First-principles data

crystal & symmetry & functional & result \\
\hline
Cs₃HgCd₂F₉ & P-3m1 & r²SCAN & field gradient Vzz (Hg) -0.74 ×10²¹ V/m²; field gradient's asymmetry (Hg) 0.00; quadrupole coupling size (Hg) 6.89 MHz; highest NQR line (Hg) 3.44 MHz \\
Sr₂Zn & C2/m & r²SCAN & resistivity times mean free path along worst axis 37.8 ×10⁻¹⁶ Ω m²; spin polarisation of current -15 % \\